Calculated properties

Q: What does r2SCAN give for a La-for-Ti substitution in Ti₂N in P4₂/mnm?
A: The local magnetic moment on La is 0 Bohr magnetons, the trace of the relaxation volume tensor is 15.6 Å3 and the d_min(La-N) is 2.29 Å.